DFT results

[r²SCAN] KLiWO₄·H₂O in Pbca: effective mass of electrons = 9.60 m₀
[r²SCAN] TiCoGa₅ in P4/mmm: titanium 3d density of states at the Fermi energy per eV per titanium atom = 0.97, cobalt 3d density of states at the Fermi energy per eV per cobalt atom = 0.53, gallium 4s density of states at the Fermi energy per eV per gallium atom = 0.033, gallium 4p density of states at the Fermi energy per eV per gallium atom = 0.14
[r²SCAN] Li₂CaIn in Fm3̄m: unscreened Drude plasma frequency ħω_p = 4.18 eV, lowest plasmon energy ħω_pl = 10.80 eV, opaque-surface solar absorptance α_sol = 51 %, VLT (10 nm film) = 30 %, mean imaginary part of the interband dielectric function from 800 to 2500 nm = 9.0
[r²SCAN] Hf₂Pd₅Pt in Pbam: mean Bader effective charge QB of Hf = 1.89 e, mean Bader effective charge QB of Pd = -0.56 e, mean Bader effective charge QB of Pt = -0.98 e
[r2SCAN+rVV10] C9H10ClNO3S in P-1: mean Bader effective charge QB of C = 0.15 e, mean Bader effective charge QB of H = 0.12 e, mean Bader effective charge QB of O = -1.33 e, mean Bader effective charge QB of N = -1.44 e, mean Bader effective charge QB of S = 3.11 e, mean Bader effective charge QB of Cl = -0.29 e
[r2SCAN shifted to the HSE06 gap] AuPuO₅ in P1̄: long-wavelength index of refraction = 2.85, ion-clamped dielectric constant = 8.12, optical constant n at 589 nm = 3.64, birefringence in the long-wavelength limit = 0.534, 589 nm birefringence = 0.621, direct absorption onset at α = 1 μm⁻¹ = 2.07 eV
[r2SCAN+U] WMo₂O₆ in P4₂/mnm: elastic shear modulus = 78.5 GPa, elastic modulus (E) = 210 GPa, Poisson's ratio σ = 0.34, volumetric mass density = 7.33 g/cc, incompressibility K = 218 GPa, elastic anisotropy index Aᵁ = 2.7
[r²SCAN] Sc₅Pt in C2/m: scandium 3d density of states at the Fermi energy per eV per scandium atom = 0.75, platinum 5d density of states at the Fermi energy per eV per platinum atom = 0.15
[r2SCAN+U shifted to the HSE06 gap] K2PbUCl8 in P2/m: direct absorption onset at α = 1 μm⁻¹ = 3.78 eV, calculated optical absorption onset relative to Eg = 0.95 eV, direct absorption onset at α = 10 μm⁻¹ = 5.19 eV, direct optical absorption coefficient α at λ = 589 nm = 0.00 per μm, ideal solar cell efficiency for a 0.5 μm thick absorber with direct absorption only = 0.6 %
[r2SCAN+rVV10] BaCuSbTe₃ in P2₁/m: splitting of the top two valence bands = 0.23 eV
[r²SCAN] Ti6IrPd5 in Immm: mean Bader atomic volume of titanium = 10.4 Å^3, mean Bader atomic volume of iridium = 22.7 Å^3, mean Bader atomic volume of palladium = 19.8 Å^3
[r2SCAN shifted to the HSE06 gap] Ca2InOsO6 in P21/c: long-wavelength index of refraction = 2.17, ion-clamped dielectric constant = 4.71, optical constant n at 589 nm = 2.28, birefringence in the long-wavelength limit = 0.051, 589 nm birefringence = 0.086, direct absorption onset at α = 1 μm⁻¹ = 2.69 eV